First-principles data

orthorhombic Ba3Sr6La6Al6Re4O35 (Immm, #71) by DFT-HSE06 → volume 12.7 A^3/atom
Mg3CdTe4 (P-43m) by r2SCAN+rVV10 → volume 33.7 A^3/atom
CrNiSi2 (P21/m) by DFT-r2SCAN → volume 12.6 A^3/atom
rhombohedral Sr3Tc4O12 (strontium technetium oxide) (R-3m, #166) by DFT-r2SCAN → volume 12.5 A^3/atom
BiCo2O6 (P-31m) by DFT-r2SCAN → volume 10.5 A^3/atom
triclinic Ag2HfIrO5 (silver hafnium iridium oxide) (P1, #1) by DFT-r2SCAN → volume 12.9 A^3/atom
CuInAlTe4 (P4/nmm) by r2SCAN+rVV10 → volume 26.9 A^3/atom
orthorhombic Sr3MnO5 (strontium manganese oxide) (Immm, #71) by r2SCAN+U → volume 13.9 A^3/atom